formula; space group; case; functional; result
BaRh₂Zn₂; I4/mmm, tetragonal; -; r2SCAN meta-GGA; bulk modulus 88 GPa
NaAgSc₆I₁₂; R-3, rhombohedral; -; r2SCAN+rVV10; "shear modulus 17 GPa; Young's modulus 40 GPa"
LiInS2; R-3m; -; r2SCAN+rVV10; formation energy -1.11 eV/atom
GdAg₁₁GaAs₃Se₁₆; Cm, monoclinic; -; HSE06 hybrid DFT; computed band gap 0.78 eV
NiPd₂Au₂(001) slab; I4/mmm, tetragonal; slab: large; RPBE; "adsorption energy of O by RPBE 2.92 eV; adsorption energy of OOH by RPBE 4.55 eV; adsorption energy of O less that of OOH by RPBE -1.63 eV"
LiLuO2; R-3m; -; r2SCAN meta-GGA; formation energy -3.11 eV/atom
Rh₂InSn₂Sb(001) slab; Fmm2, orthorhombic; sites: 2; the study of adsorption in the RPA (on RPBE's orbitals and structures); energy of CO on one atom less that at its best other site, in the RPA -0.23 eV
BaYCuTe3; Cmcm; (010) surface; r2SCAN meta-GGA; surface energy 0.47 J/m2
BiGaS₃; Pm, monoclinic; -; r2SCAN+rVV10; "density 5.25 g/cm³; energy above competing phases 16 meV/atom; cohesive energy 3.58 eV/atom"
PaHf2O2N3; Cmcm; (010) surface; r2SCAN meta-GGA; surface energy 1.06 J/m2
ZrIr₂Zn; Cmcm, orthorhombic; -; r2SCAN meta-GGA; computed band gap 0.00 eV
MgCdZn2S4; Pmm2; -; HSE06 hybrid DFT; computed least direct gap 3.07 eV
In₃₁Bi₂₉O(11-1) slab; Cm, monoclinic; -; r2SCAN+rVV10; surface energy 0.44 J/m2
InAlSe₃(110) slab; Cc, monoclinic; -; r2SCAN meta-GGA; surface energy 0.33 J/m2
Th₃MnSi₅; P6/mmm, hexagonal; -; r2SCAN meta-GGA; "largest atomic moment 2.83 μB; magnetisation 0.00 T; size of the spin polarisation at Fermi level 0.00 %; lead of parallel spins over the best other order -69 meV per magnetic atom"
Nb₄Pt₄In₃Ga(011) slab; Pmm2, orthorhombic; -; r2SCAN+rVV10; surface energy 1.68 J/m2